DFT results

| formula | space group | functional | net magnetic moment [μB/atom] |
|---|---|---|---|
| InCrTeO6 | P-31c | r²SCAN+U | 0.0 |
| Ag3Zn4F12 | Im-3 | r2SCAN meta-GGA | 0.1 |
| CaMgCoF$_{6}$ | P$\bar{3}$1c, no. 163 | r²SCAN+U | 0.3 |
| tetragonal PbVO$_{3}$ | - | r²SCAN+U | 0.0 |
| BaNiP$_{2}$O$_{7}$ | P$\bar{1}$, no. 2 | r²SCAN+U | 0.0 |
| HTT La$_{2}$CuO$_{4}$ | - | r2SCAN meta-GGA | 0.0 |